First-principles data

the aqueous-phase hydrolysis of the Al-O linkage by water in the AlCl₂(H₂O)-OAl(OH)₂(H₂O) cluster representing Al₂O₃ (neat H₂O, hydrolytic route, 3 added explicit H₂O) was studied in r²SCAN-D4/SMD//B3LYP-D4 (remark: this method missed its lab check; the metal has fewer neighbors than in many solids, so may react far more easily than its film; the metal may hold too few waters; ωB97M-V's barriers on metals are below measured ones; forms with a further bridge, which can be much lower, were left out), where its Gibbs energy of activation at 25 °C taken as the largest increase from the reactants or any preceding minimum equals 46.9 kJ/mol and its lg(k/s⁻¹) per bond from Eyring theory in pure H2O at 25 °C equals 4.6.

Within r²SCAN on HSE06 geometries, a defect pair of a substitutional Be impurity at the Ga site and a substitutional Si impurity at the Ga site in monoclinic gallium oxide (charge +1, spin 1/2, on the Ga site with 4 O at a mean 1.84 Å and the Ga site with 4 O at a mean 1.84 Å, about Cs symmetry, nucleus: Be with 3 O at 1.60 to 1.64 Å, part of the defect, 2.04 Å from the atom with the most spin) is found to have an isotropic part of the beryllium-9 hyperfine coupling tensor of 2.12 MHz, a ⁹Be anisotropic hyperfine parameter b (A∥ = a + 2b) of -0.80 MHz, a ⁹Be quadrupole coupling constant of 1.38 MHz and a Voronoi atomic spin population ρ of -0.008 electrons.

Within HISS, an O vacancy near the interface of amorphous La2O3 on amorphous SiO2 (1.5 Å into the amorphous La2O3 from interface 2, at a site bonded to 4 La, Fermi level at the VBM of amorphous La2O3, against O2 molecules) (remark: one site in one model; the defect moves or rebonds away from this site; not converged with the cell's size; not checked against measurements) is found to have a ΔHf (q = -1) of 10.87 eV.

Within r²SCAN, an O atom (bonded to 3 In and 1 Ga at 1.82 to 2.35 Å) in a-InGaO (In:Ga = 3:1) (melt-quench model no. 5, without defects) (remark: such values missed their lab check; a learned potential made the glass) is found to have a ¹⁷O quadrupole coupling constant (C_Q) of -2.93 MHz and an EFG asymmetry parameter η of 0.69.